Computed values

Formula & Symmetry & Theory & Compression modulus [GPa] \\
\hline
Y2AlN3 & P-3m1 & PET-MAD-S 1.6 (machine-learned potential) & 177 \\
cubic TiCoCuIn & F$\bar{4}$3m & PET-OMat-S (machine-learned potential) & 132 \\